First-principles data

| Compound | Space group | Case | Theory | Remark | Result |
|---|---|---|---|---|---|
| In2NP | P3m1 | [1-100]–[0001] shear strain: +3% | PET-MAD-S 1.6 (machine-learned potential) | - | elastic strain energy 1.419 meV atom⁻¹; shear stress τ 0.786 GPa |
| ordered W0.5Mo0.5Se2 | - | 2D sheet, in-plane εxx = εyy = +4% | LDA | - | elastic strain energy 42.94 meV atom⁻¹; mean in-plane 2D stress (positive = tensile) 5.251 N/m |
| NaMgSb | P4/nmm | under biaxial strain of -3.6% in the (001) plane | MS2 | - | elastic strain energy 17.93 meV atom⁻¹; ⟨σ∥⟩ (tension positive) -2.780 GPa |
| SnMgO2 | Imma | under biaxial strain of +1% in the (001) plane | vdW-DF-C09 | - | elastic strain energy 1.901 meV atom⁻¹; ⟨σ∥⟩ (tension positive) 1.904 GPa |
| In2TeSe | - | sheet, +0.75% biaxial strain in its plane | r²SCAN+SOC | - | elastic strain energy 0.856 meV atom⁻¹; mean in-plane 2D stress (positive = tensile) 0.475 N/m |
| ZnHgTe2 | R3m | +1% biaxial strain in the (0001) plane | r²SCAN+SOC | - | elastic strain energy 1.632 meV atom⁻¹; ⟨σ∥⟩ (tension positive) 0.808 GPa |
| Fe3Co4 | R-3m | uniaxial [11-20] strain of +0.8% | SevenNet-0 (machine-learned potential) | - | elastic strain energy 0.343 meV atom⁻¹; uniaxial tensile stress (negative in compression) 1.276 GPa |
| YSc2N3 | P-3m1 | +1% biaxial strain in the (0001) plane, other dimensions held | SevenNet-l3i5 (machine-learned potential) | - | elastic strain energy 3.323 meV atom⁻¹; ⟨σ∥⟩ (tension positive) 4.154 GPa |
| LiCaMg2 | P4/mmm | +3.6% biaxial strain parallel to (001), zero out-of-plane strain | PBE+D3(BJ) | doubtful | elastic strain energy 11.43 meV atom⁻¹ |
| ordered Sn0.1Si0.4Ge0.5 | I-4m2 | -3.6% biaxial strain parallel to (001), zero out-of-plane strain | PET-OMat-S (machine-learned potential) | - | elastic strain energy 31.14 meV atom⁻¹; ⟨σ∥⟩ (tension positive) -6.402 GPa |
| spinel magnesium gallate | - | under biaxial strain of -1% in the (001) plane | PBEsol | - | elastic strain energy 1.468 meV atom⁻¹; ⟨σ∥⟩ (tension positive) -2.099 GPa |
| ordered In0.5Ga0.5P0.5As0.5 | Pmm2 | uniaxial [010] strain of +2.4% | AM05 | - | elastic strain energy 4.172 meV atom⁻¹; uniaxial tensile stress (negative in compression) 2.248 GPa |
| BeLa3PS4 | P-43m | under biaxial strain of +3.6% in the (111) plane | PBEsol | - | elastic strain energy 22.93 meV atom⁻¹; ⟨σ∥⟩ (tension positive) 4.016 GPa |
| K2BaSnO4 | C2/m | under biaxial strain of +3.6% in the (100) plane | PBEsol | - | elastic strain energy 19.17 meV atom⁻¹; ⟨σ∥⟩ (tension positive) 4.846 GPa |
| Mo5Ge3 | I4/mcm | +1.6% biaxial strain in the (001) plane | PBEsol | doubtful: it includes the strain energy of another functional's geometry | elastic strain energy 22.85 meV atom⁻¹ |
| Zn2NBr | - | 2D sheet, in-plane εxx = εyy = -2% | PBE | - | elastic strain energy 8.631 meV atom⁻¹; mean in-plane 2D stress (positive = tensile) -2.644 N/m |